Calculated properties

Crystal & Symmetry & System & Theory & Remark & Result \\
\hline
triclinic ordered In$_{0.125}$Ga$_{0.875}$As & P1, No. 1 & neutral gallium monovacancy (site 3 of 7), 32-atom supercell & DFT (PBEsol) & - & calculated energy separation between the highest filled and lowest empty states 0.000 eV \\
hexagonal CTa & P6$_{3}$mc, No. 186 & neutral carbon self-interstitial, 36-atom supercell & DFT (PBEsol) & - & density of electronic states g(E) within roughly 0.4 eV on either side of the Fermi level 0.378 states/eV per atom \\
orthorhombic CGeSi$_{4}$(010) & Imm2, No. 44 & film 5.4 angstroms in thickness & DFT (PBE) & - & density of electronic states g(E) within roughly 0.2 eV on either side of the Fermi level 0.461 states/eV per atom \\
tetragonal FeSe & P4/nmm, No. 129 & sheet, 2-layer-thick film & rev-vdW-DF2 & doubtful & average distance from each atom to its closest neighbor 2.299 Å; vertical distance between the top and bottom atoms 8.291 Å; average interlayer spacing 5.482 Å \\
NaLiH4N2 & Fdd2 & - & PBE+D3(BJ) & - & orientationally averaged electronic relative permittivity ε$_{r}$,∞ 2.727; direction-averaged n(0) 1.651 \\
PtCuAl3 & P-3m1 & Pb substituting for Al (next to 6 Al, 1 Cu and 4 Pt), 1 in 18 & DFT (PBEsol) & - & density of electronic states g(E) within roughly 0.4 eV on either side of the Fermi level 0.231 states/eV per atom \\
tetragonal Au$_{2}$Mg & I4/mmm, No. 139 & - & r2SCAN meta-GGA & - & density of electronic states g(E) within roughly 0.4 eV on either side of the Fermi level 0.291 states/eV per atom \\
Mn3CuAs2 & P4mm & - & DFT (PBEsol) & - & density of electronic states g(E) within roughly 0.4 eV on either side of the Fermi level 0.631 states/eV per atom; spin polarization near E$_{F}$ -27.80 %; maximum local spin moment 3.066 Bohr magnetons \\